Simulation summary

PBE0-D3(BJ) gives the gas-phase reaction V(iBu)Cl3 → VCl3 + iBu a V-C distance to the leaving ligand in the reactant of 1.971 Å, a total Wiberg-Mayer bond order to the leaving ligand of 0.89, a relaxed force constant of the bond that breaks of 218 N/m, a Bader charge on the leaving ligand in the reactant of -0.14 e and an electronic dissociation energy to unrelaxed fragments of 224 kJ/mol. PBE0-D3(BJ) gives the gas-phase reaction V(tBu)4 → V(tBu)3 + tBu a V-C distance to the leaving ligand in the reactant of 2.085 Å, a total Wiberg-Mayer bond order to the leaving ligand of 0.78, a relaxed force constant of the bond that breaks of 153 N/m, a Bader charge on the leaving ligand in the reactant of -0.41 e and an electronic dissociation energy to unrelaxed fragments of 233 kJ/mol.